DFT results

Rb2Au12Sn7 (P-3)
functional: DFT (r2SCAN)
remark: −0.66 eV on another face
r²SCAN adsorption energy of COOH: -0.96 eV

Cu15Au4Ga (P4/mmm), (115) surface
functional: DFT (r2SCAN)
r²SCAN adsorption energy of COOH: -0.65 eV
r²SCAN adsorption energy of HCOO: -1.35 eV
ΔEad(COOH) − ΔEad(HCOO) from DFT with r²SCAN: 0.698 eV